DFT results

Q: What does PBEsol give for Sc6Al3InN10 [#6] (remark: doubtful)?
A: The electron effective mass is 0.43 m_e.

Task: estimate the vdW-DF-C09 result for Y2Al3InN6 [#12].
Answer: electron effective mass 0.40 m_e

Task: estimate the PBEsol result for tetragonal SrSnO3 [#140].
Answer: electron effective mass 0.29 m_e

Task: estimate the PBEsol result for Sn3SiGe2O12 [#3].
Answer: electron effective mass 0.46 m_e